When one F atom replacing one O atom in amorphous In-Ga-Zn oxide (In:Ga:Zn atomic ratio 3:1:2) (charge +1, as a fluoride ion, with F bonded to In at 2.08 Å, In at 2.20 Å) is calculated with r2SCAN (remark: a learned potential made the glass), the maximum harmonic wavenumber ν̃_max of the defect atoms, host held fixed is 447 cm-1 and the Bader charge on that F atom is -0.80 e. When fluorine interstitial (F_i) in a-In-Ga-Zn-O with In:Ga:Zn = 4:1:1 (charge -1, as a fluoride ion, with F bonded to In at 2.15 Å, In at 2.16 Å, Zn at 2.48 Å) is calculated with r2SCAN (remark: a learned potential made the glass), the maximum harmonic wavenumber ν̃_max of the defect atoms, host held fixed is 377 cm-1 and the Bader charge on that F atom is -0.81 e.